Computed values

DFT (r2SCAN) run on Zn2SiO5 (Imm2), (110) surface, top layer a half layer of O, then ZnO, from the bulk band edges finished: CBM depth below vacuum = 4.2 eV
r²SCAN+rVV10 run on C18H30CdN4O6S2 (P-1), (111) surface, top layer 2 H, then OH (out of OH2), H (out of OH2) and C, from the bulk band edges finished: CBM depth below vacuum = 2.9 eV